Simulation summary

We ran DFT (r2SCAN) on the (0001) face of Ta3In2C2 in #194 and found that its E_vac − EF is 4.1 eV.
When Pa2GeO6 in P-1 is calculated with r2SCAN+rVV10, the shear modulus of elasticity is 54 GPa and the modulus of elasticity is 142 GPa.
We ran DFT (r2SCAN) on the (112) face of CaLaLuHfO6 in #7 and found that its surface energy is 1.4 J/m^2.
When a neutral Ti vacancy in TiNi2Rh in P4/mmm is calculated with r2SCAN with the RPA's correction, the RPA-corrected E_f(V_Ti) is 3.85 eV.
We ran DFT (r2SCAN) on Ta3TcS6 in #193 (no spin) and found that its ρ is 7.69 g/cm^3, its cohesive energy per atom is 5.72 eV atom⁻¹ and its density of states at the Fermi energy is 0.544 per eV per atom.
We ran hybrid DFT (HSE06) on ZnInAsTe in R3m and found that its computed smallest valence-to-conduction band separation at the same k-point is 1.02 eV and its computed electronic band gap Eg with SOC included is 0.81 eV.
We ran r2SCAN+rVV10 on gamma-manganese selenide and found that its bulk modulus B is 54 GPa.
We ran DFT (PBEsol) on the (041) face of Mo2N3 in #63 and found that its surface energy is 1.5 J/m^2.
We ran DFT (r2SCAN) on MnNiSi in #189 and found that its stabilization energy of the lowest collinear or noncollinear state relative to the ferromagnet is 0.0 meV per magnetic atom.
When NaCaAsO4 in #63 is calculated with r2SCAN+rVV10, the ρ is 3.55 g/cm^3, the ΔE vs. competing phases is 19 meV atom⁻¹ and the cohesive energy per atom is 4.86 eV atom⁻¹.
When the (100) face of rubidium cadmium chloride in #62 is calculated with r2SCAN+rVV10, the surface energy is 0.3 J/m^2.
We ran DFT (r2SCAN) on ZnHf4S8 in F-43m and found that its net magnetic moment μ is 0.0 Bohr magnetons per atom.